{"formula": "Na10Pd5S9O", "sg": "Cm, No. 8", "case": "close pair", "xc": "HSE", "unit-cell parameter a [Å]": 10.37, "unit-cell parameter b [Å]": 17.48, "c [Å]": 10.74, "shortest O–O distance [Å]": 2.712}
{"formula": "Hf4ZrN4", "sg": "I4/m", "case": "W substituting for Hf, 1 in 16", "xc": "r²SCAN", "unit-cell parameter a [Å]": 7.171, "c [Å]": 4.499, "average nearest-neighbor distance at the 5-coordinate dopant site [Å]": 2.266, "atomic volume change ΔΩ/Ω_0 [%]": -0.982}
{"formula": "MgY2Sn9", "sg": "P4/mmm", "case": "Lu substituting for Y, 1 in 4", "xc": "r²SCAN", "unit-cell parameter a [Å]": 4.663, "c [Å]": 14.15, "average nearest-neighbor distance at the 12-coordinate dopant site [Å]": 3.301, "atomic volume change ΔΩ/Ω_0 [%]": -0.428}
{"formula": "NbV4Pt5", "sg": "P4/mmm, No. 123", "xc": "r²SCAN", "unit-cell parameter a [Å]": 2.708, "c [Å]": 19.69}